brannerite-type Ti2CeO6 by HSE06 => calculated direct gap E_g^dir 3.84 eV; vs expt.: band gap = 2.7 eV
TiC2N4 in Pn-3m, No. 224 by HSE06 => calculated direct gap E_g^dir 2.72 eV
NiLa2GeO6 in R-3, No. 148 by r2SCAN => calculated direct gap E_g^dir 2.75 eV
cubic Mo2HfO8 in P2_13, No. 198 by HSE06 => calculated direct gap E_g^dir 5.09 eV
sodium phosphide NaP in P2_12_12_1, No. 19 by HSE06 => calculated direct gap E_g^dir 1.61 eV
Sr5O10As2 in P2_1, No. 4 by HSE06 => calculated direct gap E_g^dir 4.27 eV, density 4.40 g cm⁻³
CH4S6 in R3, No. 146 by HSE06 => calculated direct gap E_g^dir 3.01 eV
Na3NbO4 in I-43m by HSE06 => calculated direct gap E_g^dir 5.75 eV, calculated E_gap with SO coupling 5.73 eV
indium tungsten oxide In6WO12 in R-3, No. 148 by HSE06 => calculated direct gap E_g^dir 3.72 eV, calculated E_gap with SO coupling 3.70 eV
Sn3Mg3Sb2I12 in P3m1, No. 156 by HSE06 => calculated direct gap E_g^dir 1.32 eV
SnMg2SiN4 in I-42m, No. 121 by HSE06 => calculated direct gap E_g^dir 3.18 eV
Ac3AlO6 in P21/c by HSE06 => calculated direct gap E_g^dir 5.43 eV, calculated E_gap with SO coupling 5.20 eV
iron selenide Fe3Se7 in C2/c, No. 15 by HSE06 => calculated direct gap E_g^dir 1.04 eV
BeK2SiS4 in C2, No. 5 by HSE06 => calculated direct gap E_g^dir 4.60 eV
Cu4SiTe4 in Pnma, No. 62 by HSE06 => calculated direct gap E_g^dir 0.92 eV
Sn2Ta2O7 in C2/c by HSE06 => calculated direct gap E_g^dir 2.29 eV